formula; symmetry; case; functional; remark; result
ordered Hf0.5Ti0.5C (11-20); R-3m; 7.8 Å film; LDA; -; theoretical band-gap energy 0.0 eV
Mg2SnSiN4; I-4; (100) surface, 9.4 Å film; PBE+D3; doubtful: it includes the strain energy of another functional's geometry; surface energy per unit area 3.1 J/m2